DFT results

When tetragonal Ac2CuO4 (I4/mmm) is calculated with r2SCAN+U, the formation energy is -2.9 eV/atom.